Relaxed structures from a DFT study of these cases:
- Ti in place of one Co atom in the top plane of the Co/Si-terminated CoSi2(110) surface
- Ti in place of one Co atom 1.9 Å below the Co/Si-terminated CoSi2(110) surface
- Ti in place of one Co atom 3.8 Å below the Co/Si-terminated CoSi2(110) surface

They can include metastable forms, forms that only their symmetry keeps from distorting, and reference structures, such as a clean host or a free molecule. Many lattices were held, and may come from another functional. Learned potentials proposed many of the starting structures, and made any amorphous part.

A slab (23 Co, 48 Si and 1 Ti atoms), relaxed in rev-vdW-DF2 with the first 24 atoms held:
72
Lattice="9.2596 0 0 -3.0865 8.73 0 0 0 23" pbc="T T F"
Si 0.772 1.091 5.5
Co 3.086 1.091 5.5
Si 5.401 1.091 5.5
Co 0 3.274 5.5
Si 2.315 3.274 5.5
Si 6.945 3.274 5.5
Si -0.772 5.456 5.5
Si 3.858 5.456 5.5
Co 6.173 5.456 5.5
Si 0.772 7.639 5.5
Co 3.086 7.639 5.5
Si 5.402 7.639 5.5
Co 0 0 7.39
Si 2.315 0 7.39
Si 6.945 0 7.39
Si -0.772 2.183 7.39
Si 3.858 2.183 7.39
Co 6.173 2.183 7.39
Si 0.772 4.365 7.39
Co 3.087 4.365 7.39
Si 5.401 4.365 7.39
Si -2.315 6.548 7.39
Co 0 6.548 7.39
Si 2.315 6.548 7.39
Si 0.756 1.069 9.324
Co 3.077 1.086 9.279
Si 5.399 1.093 9.287
Co -0.002 3.264 9.279
Si 2.312 3.271 9.274
Si 6.942 3.275 9.286
Si -0.77 5.456 9.287
Si 3.86 5.46 9.274
Co 6.175 5.467 9.279
Si 0.773 7.638 9.287
Co 3.095 7.644 9.279
Si 5.417 7.662 9.324
Si 2.313 0.002 11.178
Si 6.945 0 11.177
Si -0.771 2.182 11.177
Si 3.862 2.187 11.161
Co 6.173 2.183 11.169
Si 0.773 4.371 11.162
Co 3.086 4.366 11.158
Si 5.399 4.36 11.161
Co -0.001 6.548 11.169
Si 2.31 6.545 11.162
Si 6.943 6.549 11.178
Co -0.001 0.001 11.296
Co 3.091 1.107 13.021
Co 0.013 3.284 13.021
Co 6.16 5.447 13.021
Co 3.082 7.624 13.021
Si 5.42 1.096 13.083
Si 2.326 3.291 13.083
Si 6.947 3.255 13.083
Si 3.846 5.44 13.083
Si -0.775 5.476 13.082
Si 0.753 7.636 13.082
Si 0.752 1.064 13.271
Si 5.422 7.667 13.271
Si 3.896 2.193 14.931
Si 5.405 4.326 14.931
Si 0.768 4.407 14.93
Co 3.086 4.366 14.933
Si 2.275 6.539 14.93
Si 2.469 0.12 14.997
Co 6.231 2.142 14.96
Si -0.712 2.363 14.994
Si 6.884 6.363 14.997
Co -0.06 6.59 14.959
Si 3.708 8.615 14.994
Ti -3.084 8.729 15.67

A slab (23 Co, 48 Si and 1 Ti atoms), relaxed in rev-vdW-DF2 with the first 24 atoms held:
72
Lattice="9.2596 0 0 -3.0865 8.73 0 0 0 23" pbc="T T F"
Si 0.772 1.091 5.5
Co 3.086 1.091 5.5
Si 5.401 1.091 5.5
Co 0 3.274 5.5
Si 2.315 3.274 5.5
Si 6.945 3.274 5.5
Si -0.772 5.456 5.5
Si 3.858 5.456 5.5
Co 6.173 5.456 5.5
Si 0.772 7.639 5.5
Co 3.086 7.639 5.5
Si 5.402 7.639 5.5
Co 0 0 7.39
Si 2.315 0 7.39
Si 6.945 0 7.39
Si -0.772 2.183 7.39
Si 3.858 2.183 7.39
Co 6.173 2.183 7.39
Si 0.772 4.365 7.39
Co 3.087 4.365 7.39
Si 5.401 4.365 7.39
Si -2.315 6.548 7.39
Co 0 6.548 7.39
Si 2.315 6.548 7.39
Si 0.765 1.083 9.294
Co 3.082 1.094 9.269
Si 5.406 1.106 9.29
Co -0.011 3.273 9.298
Si 2.301 3.29 9.29
Si 6.933 3.265 9.289
Si -0.762 5.456 9.285
Si 3.839 5.465 9.29
Co 6.169 5.46 9.268
Si 0.775 7.63 9.285
Co 3.084 7.649 9.298
Si 5.407 7.648 9.294
Si 3.855 2.229 11.117
Si 5.357 4.353 11.116
Si -2.289 6.517 11.146
Si -0.734 8.716 11.147
Si 6.929 0.006 11.184
Co 9.256 0.003 11.212
Co 6.167 2.187 11.2
Si 8.478 2.196 11.184
Co 3.04 4.398 11.194
Co 0.026 6.529 11.198
Si 0.729 4.319 11.251
Si 2.344 6.603 11.251
Si 0.985 1.153 12.93
Si 5.415 7.417 12.93
Co 3.206 1.141 12.967
Co 6.167 5.327 12.966
Si 2.314 3.316 13.122
Si -0.793 5.412 13.082
Si 3.819 5.444 13.122
Si 0.807 7.674 13.082
Si 5.466 1.137 13.183
Co -0.045 3.144 13.181
Si 6.924 3.198 13.184
Co 3.194 7.725 13.181
Ti 8.603 0.465 14.639
Co -0.147 6.652 14.826
Si 2.127 0.12 14.89
Si 6.769 6.683 14.889
Si 3.82 2.178 14.953
Co 3.053 4.389 14.974
Si 5.394 4.404 14.953
Si 0.72 4.497 15.009
Si 2.174 6.553 15.009
Co 6.163 2.19 15.146
Si -0.928 2.866 15.395
Si 3.162 8.651 15.394

A slab (23 Co, 48 Si and 1 Ti atoms), relaxed in rev-vdW-DF2 with the first 24 atoms held:
72
Lattice="9.2596 0 0 -3.0865 8.73 0 0 0 23" pbc="T T F"
Si 0.772 1.091 5.5
Co 3.086 1.091 5.5
Si 5.401 1.091 5.5
Co 0 3.274 5.5
Si 2.315 3.274 5.5
Si 6.945 3.274 5.5
Si -0.772 5.456 5.5
Si 3.858 5.456 5.5
Co 6.173 5.456 5.5
Si 0.772 7.639 5.5
Co 3.086 7.639 5.5
Si 5.402 7.639 5.5
Co 0 0 7.39
Si 2.315 0 7.39
Si 6.945 0 7.39
Si -0.772 2.183 7.39
Si 3.858 2.183 7.39
Co 6.173 2.183 7.39
Si 0.772 4.365 7.39
Co 3.087 4.365 7.39
Si 5.401 4.365 7.39
Si -2.315 6.548 7.39
Co 0 6.548 7.39
Si 2.315 6.548 7.39
Si 0.771 1.067 9.291
Co 3.087 1.091 9.278
Si 5.403 1.114 9.291
Co 0.018 3.261 9.266
Si 2.337 3.282 9.291
Si 6.959 3.28 9.271
Si -0.772 5.441 9.271
Si 3.86 5.471 9.271
Si 0.751 7.63 9.291
Si 5.388 7.633 9.271
Co 3.07 7.651 9.266
Co 6.173 5.456 9.376
Si 6.922 0.03 11.137
Si -0.747 2.151 11.136
Si 3.878 2.209 11.144
Si 0.809 4.353 11.136
Si 2.279 6.56 11.137
Si -0.79 8.703 11.144
Co 6.191 2.245 11.182
Co 3.142 4.402 11.184
Co -0.053 6.51 11.182
Co 6.157 8.666 11.184
Si 5.441 4.419 11.344
Si 6.907 6.493 11.344
Co 3.086 1.092 12.98
Co 0.117 3.192 12.964
Co 2.971 7.721 12.966
Si 0.78 1.009 13.097
Si 5.392 1.173 13.096
Si 7.062 3.232 13.076
Si 2.395 3.293 13.097
Si -0.693 5.36 13.076
Si 3.78 5.552 13.078
Si 0.691 7.621 13.096
Si 5.285 7.681 13.079
Ti 6.174 5.455 14.094
Si 6.851 0.028 14.92
Si -0.681 2.159 14.92
Co 6.244 2.271 14.926
Si 0.825 4.288 14.92
Co 3.142 4.462 14.928
Co -0.059 6.452 14.926
Si 2.258 6.626 14.92
Co 6.1 8.646 14.928
Si 2.384 0.101 14.978
Si 3.787 2.084 14.978
Si 5.073 3.901 15.877
Si -1.987 7.013 15.876

A slab (23 Co, 48 Si and 1 Ti atoms), relaxed in rev-vdW-DF2 with the first 24 atoms held:
72
Lattice="9.2596 0 0 -3.0865 8.73 0 0 0 23" pbc="T T F"
Si 0.772 1.091 5.5
Co 3.086 1.091 5.5
Si 5.401 1.091 5.5
Co 0 3.274 5.5
Si 2.315 3.274 5.5
Si 6.945 3.274 5.5
Si -0.772 5.456 5.5
Si 3.858 5.456 5.5
Co 6.173 5.456 5.5
Si 0.772 7.639 5.5
Co 3.086 7.639 5.5
Si 5.402 7.639 5.5
Co 0 0 7.39
Si 2.315 0 7.39
Si 6.945 0 7.39
Si -0.772 2.183 7.39
Si 3.858 2.183 7.39
Co 6.173 2.183 7.39
Si 0.772 4.365 7.39
Co 3.087 4.365 7.39
Si 5.401 4.365 7.39
Si -2.315 6.548 7.39
Co 0 6.548 7.39
Si 2.315 6.548 7.39
Si 5.359 1.054 9.218
Si 0.793 7.691 9.218
Si 0.734 1.054 9.316
Co 3.042 1.123 9.261
Co 0.01 3.267 9.298
Si 2.338 3.322 9.316
Si 6.936 3.262 9.276
Si 3.869 5.449 9.31
Si -0.764 5.469 9.276
Co 3.103 7.627 9.271
Si 5.412 7.631 9.31
Co 6.191 5.444 9.37
Si 2.26 0.036 11.139
Co 6.098 2.089 11.069
Si 8.45 2.112 11.114
Si 3.806 2.222 11.139
Si 0.825 4.425 11.114
Co 0.063 6.649 11.069
Si 2.354 6.595 11.207
Si 3.827 8.678 11.207
Co 3.147 4.43 11.284
Si 5.449 4.381 11.32
Si 6.945 6.497 11.32
Co 6.132 8.651 11.284
Si 6.877 3.007 12.889
Co -0.168 3.392 12.93
Si -0.542 5.609 12.889
Co 2.953 1.185 12.985
Si 5.248 1.124 13.067
Si 0.637 1.204 13.125
Si 2.163 3.363 13.125
Si 0.689 7.772 13.067
Co 3.042 7.67 13.171
Si 3.843 5.459 13.302
Si 5.394 7.652 13.302
Ti 6.558 5.184 13.893
Co 5.959 2.428 14.834
Co -0.303 6.668 14.834
Si 6.805 0.28 14.908
Si 2.005 6.586 14.908
Si 2.197 0.228 15.007
Si 3.604 2.218 15.007
Si 8.285 2.489 14.986
Si 0.415 4.454 14.986
Co 9.063 0.363 15.067
Co 2.678 4.429 15.068
Si 4.839 4.352 15.429
Si -2.49 7.082 15.429

A slab (23 Co, 48 Si and 1 Ti atoms), relaxed in rev-vdW-DF2 with the first 24 atoms held:
72
Lattice="9.2596 0 0 -3.0865 8.73 0 0 0 23" pbc="T T F"
Si 0.772 1.091 5.5
Co 3.086 1.091 5.5
Si 5.401 1.091 5.5
Co 0 3.274 5.5
Si 2.315 3.274 5.5
Si 6.945 3.274 5.5
Si -0.772 5.456 5.5
Si 3.858 5.456 5.5
Co 6.173 5.456 5.5
Si 0.772 7.639 5.5
Co 3.086 7.639 5.5
Si 5.402 7.639 5.5
Co 0 0 7.39
Si 2.315 0 7.39
Si 6.945 0 7.39
Si -0.772 2.183 7.39
Si 3.858 2.183 7.39
Co 6.173 2.183 7.39
Si 0.772 4.365 7.39
Co 3.087 4.365 7.39
Si 5.401 4.365 7.39
Si -2.315 6.548 7.39
Co 0 6.548 7.39
Si 2.315 6.548 7.39
Si 0.762 1.065 9.301
Co 3.082 1.095 9.284
Si 5.405 1.107 9.291
Co 0.019 3.261 9.277
Si 2.337 3.292 9.301
Si 6.948 3.265 9.27
Si -0.762 5.456 9.27
Si 3.852 5.458 9.274
Co 6.176 5.454 9.316
Si 0.758 7.631 9.291
Co 3.072 7.649 9.303
Si 5.398 7.644 9.274
Si 8.491 2.15 11.138
Si 0.804 4.373 11.138
Si 2.319 0.011 11.164
Si 6.913 0 11.205
Si 3.849 2.175 11.164
Co 6.166 2.206 11.186
Co 3.13 4.387 11.209
Si 5.437 4.398 11.229
Co -0.024 6.546 11.186
Si 6.925 6.503 11.229
Si 2.305 6.577 11.205
Co 6.167 8.682 11.209
Co -0.031 3.295 12.976
Si 6.947 3.324 13.035
Si -0.818 5.437 13.035
Si 0.739 1.12 13.097
Co 3.082 1.094 13.072
Si 5.414 1.075 13.073
Si 2.277 3.295 13.097
Si 3.823 5.405 13.075
Si 0.791 7.632 13.073
Co 3.136 7.604 13.141
Si 5.438 7.689 13.075
Si 3.861 2.254 14.877
Co 6.174 2.304 14.854
Co -0.114 6.506 14.854
Si -0.838 8.704 14.878
Si -0.713 2.226 14.964
Si 0.751 4.295 14.964
Co 3.086 4.402 14.972
Si 5.454 4.372 15.033
Si 6.955 6.496 15.033
Co 6.138 8.718 14.972
Si 6.819 0.205 15.113
Si 2.08 6.598 15.113
Ti 4.514 6.629 15.276

A slab (23 Co, 48 Si and 1 Ti atoms), relaxed in rev-vdW-DF2 with the first 24 atoms held:
72
Lattice="9.2596 0 0 -3.0865 8.73 0 0 0 23" pbc="T T F"
Si 0.772 1.091 5.5
Co 3.086 1.091 5.5
Si 5.401 1.091 5.5
Co 0 3.274 5.5
Si 2.315 3.274 5.5
Si 6.945 3.274 5.5
Si -0.772 5.456 5.5
Si 3.858 5.456 5.5
Co 6.173 5.456 5.5
Si 0.772 7.639 5.5
Co 3.086 7.639 5.5
Si 5.402 7.639 5.5
Co 0 0 7.39
Si 2.315 0 7.39
Si 6.945 0 7.39
Si -0.772 2.183 7.39
Si 3.858 2.183 7.39
Co 6.173 2.183 7.39
Si 0.772 4.365 7.39
Co 3.087 4.365 7.39
Si 5.401 4.365 7.39
Si -2.315 6.548 7.39
Co 0 6.548 7.39
Si 2.315 6.548 7.39
Co 0.027 3.357 9.215
Co 3.017 7.585 9.215
Co 3.042 1.069 9.333
Si 5.384 1.086 9.263
Si 2.344 3.271 9.283
Si 6.944 3.292 9.263
Si 3.87 5.43 9.283
Si -0.758 5.505 9.311
Co 6.179 5.506 9.334
Si 0.731 7.609 9.311
Si 0.712 1.074 9.408
Si 5.398 7.701 9.409
Si -0.708 2.457 11.038
Si 3.622 8.578 11.038
Si 3.994 2.117 11.168
Si 0.893 4.341 11.177
Co 3.198 4.286 11.2
Si 5.509 4.259 11.169
Si 2.379 6.442 11.178
Co 6.341 2.064 11.261
Co 0.052 6.511 11.258
Si -2.291 6.563 11.288
Si -0.778 8.703 11.287
Ti 8.893 0.26 11.896
Co 0.281 2.997 12.996
Co 3.442 7.468 12.997
Co 3.52 0.939 13.057
Co 6.461 5.1 13.058
Si 2.628 3.13 13.157
Si -0.5 5.249 13.175
Si 4.098 5.21 13.156
Si 1.058 7.452 13.175
Si 5.763 0.917 13.262
Si 7.23 2.992 13.26
Si 1.347 1.015 13.45
Si 5.666 7.123 13.451
Si 1.026 4.082 14.98
Co 3.372 4.164 15.025
Co 0.335 6.312 15.002
Si 2.668 6.403 14.981
Co -2.751 8.494 14.963
Si 4.151 1.946 15.072
Si -0.432 2.016 15.073
Co 6.5 1.953 15.136
Si 5.724 4.17 15.073
Si -1.998 6.191 15.127
Si 4.13 8.467 15.074
Si -0.328 8.552 15.127

A slab (23 Co, 48 Si and 1 Ti atoms), relaxed in rev-vdW-DF2 with the first 24 atoms held:
72
Lattice="9.2596 0 0 -3.0865 8.73 0 0 0 23" pbc="T T F"
Si 0.772 1.091 5.5
Co 3.086 1.091 5.5
Si 5.401 1.091 5.5
Co 0 3.274 5.5
Si 2.315 3.274 5.5
Si 6.945 3.274 5.5
Si -0.772 5.456 5.5
Si 3.858 5.456 5.5
Co 6.173 5.456 5.5
Si 0.772 7.639 5.5
Co 3.086 7.639 5.5
Si 5.402 7.639 5.5
Co 0 0 7.39
Si 2.315 0 7.39
Si 6.945 0 7.39
Si -0.772 2.183 7.39
Si 3.858 2.183 7.39
Co 6.173 2.183 7.39
Si 0.772 4.365 7.39
Co 3.087 4.365 7.39
Si 5.401 4.365 7.39
Si -2.315 6.548 7.39
Co 0 6.548 7.39
Si 2.315 6.548 7.39
Si 0.828 1.171 9.002
Co 3.045 1.071 9.345
Si 5.385 1.128 9.315
Co -0.005 3.228 9.345
Si 2.347 3.319 9.313
Si 6.877 3.343 9.275
Si -0.732 5.453 9.315
Si 3.885 5.494 9.298
Co 6.204 5.561 9.318
Si 0.86 7.598 9.275
Co 3.175 7.703 9.317
Si 5.519 7.806 9.449
Si 7.046 0.151 11.204
Si 3.755 2.198 11.248
Co 5.996 2.294 11.22
Si 8.17 2.488 11.215
Si 0.821 4.272 11.248
Co 3.116 4.406 11.224
Si 5.408 4.5 11.214
Co 0.165 6.417 11.221
Si 2.44 6.598 11.214
Si -2.206 6.693 11.204
Si -0.377 8.532 11.215
Ti 0.507 0.717 11.358
Co 2.953 1.029 13.073
Co -0.013 3.127 13.073
Si 3.904 5.521 13.145
Co 6.245 5.592 13.053
Co 3.191 7.752 13.053
Si 5.341 1.156 13.163
Si 2.332 3.297 13.152
Si 6.886 3.344 13.197
Si -0.69 5.42 13.164
Si 0.858 7.606 13.198
Si 5.517 7.801 13.26
Si 0.78 1.102 13.766
Si 3.801 2.125 15.024
Co 6.137 2.236 15.017
Si 0.737 4.29 15.024
Co 3.104 4.39 14.975
Si 5.432 4.48 14.996
Co 0.063 6.53 15.018
Si 2.415 6.615 14.997
Si 6.921 0.005 15.068
Si -2.3 6.527 15.068
Si 2.473 0.011 15.216
Si -0.813 2.335 15.216
Co 6.127 8.663 15.39

A slab (23 Co, 48 Si and 1 Ti atoms), relaxed in rev-vdW-DF2 with the first 24 atoms held:
72
Lattice="9.2596 0 0 -3.0865 8.73 0 0 0 23" pbc="T T F"
Si 0.772 1.091 5.5
Co 3.086 1.091 5.5
Si 5.401 1.091 5.5
Co 0 3.274 5.5
Si 2.315 3.274 5.5
Si 6.945 3.274 5.5
Si -0.772 5.456 5.5
Si 3.858 5.456 5.5
Co 6.173 5.456 5.5
Si 0.772 7.639 5.5
Co 3.086 7.639 5.5
Si 5.402 7.639 5.5
Co 0 0 7.39
Si 2.315 0 7.39
Si 6.945 0 7.39
Si -0.772 2.183 7.39
Si 3.858 2.183 7.39
Co 6.173 2.183 7.39
Si 0.772 4.365 7.39
Co 3.087 4.365 7.39
Si 5.401 4.365 7.39
Si -2.315 6.548 7.39
Co 0 6.548 7.39
Si 2.315 6.548 7.39
Si 0.712 1.004 9.226
Si 2.365 3.344 9.194
Co 3.042 1.1 9.316
Si 5.387 1.081 9.277
Co 0.023 3.231 9.32
Si 6.94 3.291 9.284
Si -0.777 5.438 9.276
Si 3.846 5.438 9.325
Co 6.165 5.471 9.293
Si 0.791 7.641 9.283
Co 3.107 7.637 9.296
Si 5.411 7.649 9.332
Si 4.021 2.158 11.192
Co 6.199 2.155 11.209
Si 8.359 2.167 11.178
Si 5.397 4.373 11.201
Si 0.693 4.513 11.195
Si 2.323 6.548 11.2
Co -0.037 6.565 11.205
Si 6.892 6.589 11.179
Si -0.747 8.605 11.169
Si 3.911 8.695 11.185
Ti 1.557 2.205 11.285
Co 3.052 4.319 11.255
Co 3.019 1.092 13.013
Co 0.021 3.218 13.018
Co 6.182 5.498 13.022
Co 3.113 7.662 13.027
Si 5.376 1.094 13.176
Si 6.932 3.293 13.164
Si -0.765 5.438 13.174
Si 3.857 5.458 13.181
Si 0.786 7.636 13.161
Si 5.389 7.629 13.216
Si 0.742 1.056 13.416
Si 2.379 3.369 13.364
Co 6.146 2.201 14.996
Si 5.467 4.458 15.029
Co 0.018 6.535 14.992
Si 2.368 6.629 15.026
Si 2.405 0.033 15.088
Si 3.815 2.075 15.06
Si -0.778 2.282 15.086
Si 0.687 4.303 15.06
Co 3.125 4.413 15.107
Si 6.918 6.469 15.076
Si 3.789 8.684 15.07
Co 6.132 8.681 15.073
